Calculated properties

1. zinc blende GaN with Zn on 4.17% of the cation sites and Ge on 4.17% of the cation sites, stress-free, one quasi-random Ga44Zn2Ge2N48 cell: r2SCAN+rVV10 mean atomic charge of Ga from Bader analysis 1.66 e, mean atomic charge of Ge from Bader analysis 2.06 e, mean atomic charge of Zn from Bader analysis 1.11 e, mean atomic charge of N from Bader analysis -1.65 e
2. rock salt GaN with Li on 8.33% of the cation sites and Zr on 16.7% of the cation sites, stress-free, one quasi-random Ga36Zr8Li4N48 cell: r2SCAN+rVV10 mean atomic charge of Ga from Bader analysis 1.71 e, mean atomic charge of Li from Bader analysis 0.89 e, mean atomic charge of Zr from Bader analysis 2.39 e, mean atomic charge of N from Bader analysis -1.75 e